Computed values

| compound | symmetry | method | G_VRH [GPa] | VRH Young's modulus [GPa] | elastic stiffness c11 [GPa] | elastic stiffness c12 [GPa] | elastic stiffness c13 [GPa] | elastic stiffness c33 [GPa] |
|---|---|---|---|---|---|---|---|---|
| HfNbN2 | P-6m2 | PET-OMAD-S (machine-learned potential) | 138.7 | 354.2 | 460.6 | 166.9 | 165.9 | 458.8 |